DFT results

SG4 run on SnPb4SeTe4 (space group C2/m), under uniaxial strain of +2% in the [001] direction, other dimensions fixed finished: energy difference ΔE with respect to the unstrained lattice = 2.548 meV/atom, applied uniaxial stress (σ > 0 for tension) = 1.300 GPa
LDA run on 2H-tungsten diselenide (space group P63/mmc), shear strain of +3.6% between the [11-20] and [1-100] directions finished: energy difference ΔE with respect to the unstrained lattice = 6.742 meV/atom, σ_shear = 3.068 GPa
PET-OMat-S (machine-learned potential) run on Mg2ZnO3 (space group Immm), uniaxial [001] strain of -0.8% finished: energy difference ΔE with respect to the unstrained lattice = 0.537 meV/atom, applied uniaxial stress (σ > 0 for tension) = -2.149 GPa
PET-OMat-S (machine-learned potential) run on w-BN (space group P63mc), +2.4% uniaxial strain along [1-100], other dimensions held finished: energy difference ΔE with respect to the unstrained lattice = 9.460 meV/atom, applied uniaxial stress (σ > 0 for tension) = 20.59 GPa